Computed values

- thallium strontium lead iodide Tl$_{2}$SrPbI$_{6}$ (C2/m, no. 12): AM05 effective mass of electrons 0.35 m₀